Relaxed structures from a DFT study of these cases:
- the reaction Al* + TMEDA(g) → Al(TMEDA)* (TMEDA = tetramethylethylenediamine) at a top Al atom (originally bonded to 5 F) on amorphous AlF3
- the reaction Al(TMEDA)* + 3 F* → Al vacancy + AlF3(TMEDA)(g) (TMEDA = tetramethylethylenediamine) at a top Al atom (originally bonded to 5 F) on amorphous AlF3
- the reaction Al* + 3 F* → Al vacancy + AlF3(g) at a top Al atom (originally bonded to 5 F) on amorphous AlF3
- the reaction Al* + 3 F* + TMEDA(g) → Al vacancy + AlF3(TMEDA)(g) (TMEDA = tetramethylethylenediamine) at a top Al atom (originally bonded to 5 F) on amorphous AlF3
- a top Al atom (originally bonded to 5 F) carrying 1 TMEDA (TMEDA = tetramethylethylenediamine) on amorphous AlF3

They can include metastable forms and reference structures, such as a clean host or a free molecule. Learned potentials proposed many of the starting structures, and made any amorphous part.

A slab (Al26C6F78H16N2), relaxed in r2SCAN+rVV10 with the first 46 atoms held:
128
Lattice="11.8 0 0 0 11.8 0 0 0 30" pbc="T T F"
F 4.232 4.825 6
F 7.532 1.779 6.13
F 10.342 5.325 6.443
F 2.016 9.974 6.829
F 7.903 9.888 6.899
Al 4.697 4.267 7.444
F 6.122 3.341 7.53
Al 11.364 5.458 7.707
F 3.71 11.646 7.723
Al 7.35 1.844 7.753
F 1.009 4.67 7.779
F 11.747 7.155 7.963
F 8.115 0.281 8.149
F 3.412 3.431 8.271
Al 2.283 10.611 8.316
F 5.844 1.202 8.478
F 8.47 3.032 8.482
Al 7.776 10.323 8.475
F 5.192 5.487 8.572
F 8.336 5.902 8.649
F 10.634 9.55 8.709
F 6.002 10.549 8.81
F 1.229 0.101 8.916
F 10.462 4.67 9.047
F 7.917 8.578 9.028
F 1.334 9.37 9.172
Al 4.735 11.797 9.189
F 10.519 0.716 9.45
Al 11.653 8.364 9.37
F 3.644 1.397 9.634
Al 8.75 4.389 9.651
F 3.485 10.546 9.693
F 10.215 7.314 9.765
F 1.349 2.265 10.023
F 6.98 4.283 10.031
F 1.316 7.132 9.981
Al 8.42 7.184 9.966
Al 3.026 3.008 10.056
Al 0.193 0.911 10.197
F 8.186 10.702 10.195
F 4.612 3.821 10.345
F 2.213 4.594 10.252
F 6.625 6.798 10.317
F 7.722 1.379 10.414
Al 5.566 5.362 10.387
F 4.015 6.357 10.532
F 5.311 0.196 10.87
F 8.834 5.693 10.905
F 9.28 3.339 11.005
Al 2.287 6.165 11.136
F 11.564 9.008 11.125
F 0.603 11.411 11.325
Al 8.421 0.203 11.373
F 8.612 8.255 11.419
F 11.218 1.905 11.496
F 9.966 11.163 11.726
F 3.224 2.486 11.757
F 0.708 5.997 11.987
F 2.537 7.702 12.071
F 5.149 9.797 12.059
F 5.893 5.107 12.163
Al 11.419 10.254 12.379
F 7.072 11.598 12.479
F 8.983 1.376 12.602
Al 10.053 2.806 12.56
F 10.993 4.293 12.608
F 2.972 5.249 12.605
Al 5.237 11.509 12.581
F 3.389 11.726 12.557
F 10.246 6.898 12.747
F 5.241 7.381 12.7
F 1.345 1.721 13.008
F 7.674 6.68 13.018
Al 8.866 8.032 13.21
F 1.168 9.567 13.199
Al 3.13 1.598 13.3
F 10.182 9.341 13.26
F 4.958 1.328 13.377
F 7.292 9.096 13.351
Al 11.477 5.811 13.461
Al 5.503 8.899 13.602
F 8.899 3.569 13.728
Al 6.154 6.095 13.69
Al 2.104 8.143 13.677
F 11.614 11.457 13.733
F 10.978 2.131 13.979
F 3.621 9.001 14.028
F 3.204 3.172 14.129
F 0.52 7.382 14.072
F 5.443 10.64 14.195
F 1.056 4.911 14.252
H 6.893 2.153 14.39
Al 2.914 4.968 14.45
F 4.76 5.277 14.397
Al 0.525 1.084 14.483
F 2.789 6.813 14.587
F 10.227 5.53 14.719
F 2.379 0.798 14.763
F 7.283 5.155 14.775
F 5.908 7.633 14.848
F 8.97 7.881 14.89
H 5.865 3.325 15.233
C 6.53 2.478 15.361
Al 8.923 4.353 15.387
H 8.876 1.265 15.451
H 5.979 1.656 15.83
F 0.17 0.944 16.085
F 10.244 3.535 16.08
F 2.901 4.736 16.106
N 7.694 2.849 16.189
C 8.478 1.603 16.406
H 7.808 7.202 16.507
H 7.814 0.834 16.813
H 10.097 6.873 16.911
H 6.607 5.997 16.992
H 9.318 1.782 17.067
N 8.64 5.383 17.151
C 7.58 6.42 17.225
H 6.325 3.962 17.319
C 7.238 3.392 17.495
H 10.724 5.303 17.472
C 9.915 6.023 17.565
C 8.316 4.275 18.093
H 6.986 2.574 18.179
H 7.559 6.834 18.237
H 9.231 3.705 18.253
H 9.83 6.367 18.6
H 7.986 4.691 19.051

A slab (Al26C6F78H16N2), relaxed in r2SCAN+rVV10 with the first 46 atoms held:
128
Lattice="11.8 0 0 0 11.8 0 0 0 30" pbc="T T F"
F 4.232 4.825 6
F 7.532 1.779 6.13
F 10.342 5.325 6.443
F 2.016 9.974 6.829
F 7.903 9.888 6.899
Al 4.697 4.267 7.444
F 6.122 3.341 7.53
Al 11.364 5.458 7.707
F 3.71 11.646 7.723
Al 7.35 1.844 7.753
F 1.009 4.67 7.779
F 11.747 7.155 7.963
F 8.115 0.281 8.149
F 3.412 3.431 8.271
Al 2.283 10.611 8.316
F 5.844 1.202 8.478
F 8.47 3.032 8.482
Al 7.776 10.323 8.475
F 5.192 5.487 8.572
F 8.336 5.902 8.649
F 10.634 9.55 8.709
F 6.002 10.549 8.81
F 1.229 0.101 8.916
F 10.462 4.67 9.047
F 7.917 8.578 9.028
F 1.334 9.37 9.172
Al 4.735 11.797 9.189
F 10.519 0.716 9.45
Al 11.653 8.364 9.37
F 3.644 1.397 9.634
Al 8.75 4.389 9.651
F 3.485 10.546 9.693
F 10.215 7.314 9.765
F 1.349 2.265 10.023
F 6.98 4.283 10.031
F 1.316 7.132 9.981
Al 8.42 7.184 9.966
Al 3.026 3.008 10.056
Al 0.193 0.911 10.197
F 8.186 10.702 10.195
F 4.612 3.821 10.345
F 2.213 4.594 10.252
F 6.625 6.798 10.317
F 7.722 1.379 10.414
Al 5.566 5.362 10.387
F 4.015 6.357 10.532
F 5.317 0.2 10.87
F 8.835 5.694 10.906
F 9.285 3.34 10.998
Al 2.28 6.164 11.142
F 11.57 9.006 11.122
F 0.61 11.412 11.325
Al 8.431 0.203 11.364
F 8.622 8.253 11.416
F 11.222 1.914 11.491
F 9.975 11.162 11.717
F 3.237 2.486 11.759
F 0.703 6 12.01
F 2.535 7.699 12.078
F 5.145 9.806 12.06
F 5.893 5.112 12.166
Al 11.425 10.254 12.375
F 7.085 11.597 12.477
F 8.993 1.373 12.586
Al 10.045 2.812 12.559
F 10.985 4.297 12.629
F 2.967 5.246 12.609
Al 5.254 11.518 12.583
F 3.408 11.739 12.563
F 5.238 7.39 12.698
F 10.231 6.871 12.786
F 1.359 1.73 13.007
F 7.671 6.682 13.013
Al 8.862 8.037 13.202
F 10.189 9.338 13.244
F 1.167 9.561 13.199
Al 3.147 1.603 13.305
F 7.286 9.098 13.334
F 4.989 1.332 13.394
Al 11.468 5.8 13.498
Al 5.5 8.908 13.601
F 8.851 3.586 13.69
Al 6.151 6.112 13.691
Al 2.099 8.14 13.683
F 11.622 11.458 13.729
F 10.978 2.127 13.959
F 3.618 9.001 14.031
F 3.223 3.176 14.132
F 0.515 7.378 14.093
F 5.449 10.644 14.198
F 1.059 4.905 14.272
F 4.757 5.298 14.389
Al 0.529 1.09 14.472
Al 2.92 4.97 14.452
H 7.737 1.364 14.626
F 2.784 6.812 14.596
F 2.389 0.801 14.76
H 5.961 2.953 14.77
F 7.285 5.205 14.816
F 10.233 5.476 14.791
F 5.91 7.643 14.848
F 8.971 7.912 14.875
Al 8.852 4.304 15.386
C 7.972 1.469 15.683
H 9.042 1.356 15.835
C 6.103 2.947 15.846
F 10.093 3.335 16.018
F 0.183 0.964 16.076
N 7.548 2.817 16.134
F 2.919 4.731 16.109
H 7.425 0.704 16.243
H 5.561 2.095 16.272
H 5.693 3.866 16.251
H 7.163 6.686 16.76
H 8.814 7.292 16.804
N 8.63 5.238 17.246
H 10.661 5.8 17.32
C 8.109 6.627 17.29
C 7.786 2.928 17.596
H 8.782 2.534 17.795
H 6.676 4.753 17.822
C 9.952 5.246 17.931
H 10.322 4.234 18.048
C 7.681 4.377 18.013
H 7.052 2.324 18.142
H 7.963 6.92 18.334
H 9.845 5.735 18.903
H 7.874 4.488 19.085

A slab (Al26C6F78H16N2), relaxed in r2SCAN+rVV10 with the first 46 atoms held:
128
Lattice="11.8 0 0 0 11.8 0 0 0 30" pbc="T T F"
F 4.232 4.825 6
F 7.532 1.779 6.13
F 10.342 5.325 6.443
F 2.016 9.974 6.829
F 7.903 9.888 6.899
Al 4.697 4.267 7.444
F 6.122 3.341 7.53
Al 11.364 5.458 7.707
F 3.71 11.646 7.723
Al 7.35 1.844 7.753
F 1.009 4.67 7.779
F 11.747 7.155 7.963
F 8.115 0.281 8.149
F 3.412 3.431 8.271
Al 2.283 10.611 8.316
F 5.844 1.202 8.478
F 8.47 3.032 8.482
Al 7.776 10.323 8.475
F 5.192 5.487 8.572
F 8.336 5.902 8.649
F 10.634 9.55 8.709
F 6.002 10.549 8.81
F 1.229 0.101 8.916
F 10.462 4.67 9.047
F 7.917 8.578 9.028
F 1.334 9.37 9.172
Al 4.735 11.797 9.189
F 10.519 0.716 9.45
Al 11.653 8.364 9.37
F 3.644 1.397 9.634
Al 8.75 4.389 9.651
F 3.485 10.546 9.693
F 10.215 7.314 9.765
F 1.349 2.265 10.023
F 6.98 4.283 10.031
F 1.316 7.132 9.981
Al 8.42 7.184 9.966
Al 3.026 3.008 10.056
Al 0.193 0.911 10.197
F 8.186 10.702 10.195
F 4.612 3.821 10.345
F 2.213 4.594 10.252
F 6.625 6.798 10.317
F 7.722 1.379 10.414
Al 5.566 5.362 10.387
F 4.015 6.357 10.532
F 5.31 0.19 10.874
F 8.835 5.687 10.9
F 9.291 3.337 11.013
Al 2.281 6.209 11.133
F 11.516 9.005 11.084
F 0.602 11.416 11.328
Al 8.429 0.192 11.367
F 8.599 8.233 11.428
F 11.228 1.89 11.504
F 3.237 2.49 11.797
F 9.974 11.158 11.752
F 0.728 5.844 11.957
F 5.203 9.755 12.028
F 5.907 5.045 12.174
F 2.473 7.528 12.338
F 3.089 5.12 12.435
Al 11.45 10.208 12.386
F 7.083 11.576 12.473
F 3.402 11.699 12.544
F 8.96 1.365 12.602
Al 10.051 2.762 12.564
Al 5.253 11.459 12.576
F 11.021 4.219 12.652
F 10.259 6.848 12.705
F 5.324 7.3 12.662
F 7.733 6.598 13.032
F 1.364 1.753 13.059
F 1.14 9.471 13.076
Al 8.893 7.989 13.21
Al 3.147 1.544 13.31
F 10.182 9.304 13.251
F 4.959 1.3 13.401
Al 11.483 5.768 13.424
F 7.308 9.03 13.38
Al 5.516 8.83 13.577
F 8.909 3.533 13.739
Al 6.201 6.039 13.689
F 11.663 11.406 13.765
F 10.953 2.043 13.979
Al 2.048 8.196 14.04
F 3.77 8.827 13.985
Al 2.963 4.938 14.123
F 0.504 7.186 14.09
F 1.19 4.751 14.236
F 5.462 10.6 14.172
F 3.223 3.174 14.267
H 6.998 1.987 14.441
F 4.75 5.16 14.413
Al 0.539 1.041 14.498
F 10.257 5.475 14.702
F 2.812 6.566 14.722
F 2.419 0.761 14.764
F 7.277 5.074 14.794
F 5.946 7.506 14.83
F 9.007 7.811 14.889
H 5.963 3.202 15.202
C 6.623 2.362 15.389
Al 8.971 4.308 15.387
H 8.991 1.205 15.516
F 1.768 8.88 15.537
H 6.067 1.563 15.891
F 0.25 1.065 16.117
F 10.305 3.512 16.086
N 7.775 2.782 16.212
C 8.583 1.556 16.461
H 7.839 7.163 16.487
H 7.933 0.784 16.885
H 10.137 6.848 16.874
H 6.648 5.958 16.993
H 9.417 1.767 17.12
N 8.684 5.353 17.14
C 7.621 6.387 17.214
H 6.394 3.912 17.306
C 7.306 3.346 17.503
H 10.767 5.288 17.46
C 9.958 6.008 17.542
C 8.372 4.25 18.093
H 7.053 2.541 18.2
H 7.607 6.81 18.224
H 9.293 3.693 18.261
H 9.871 6.368 18.571
H 8.035 4.671 19.047
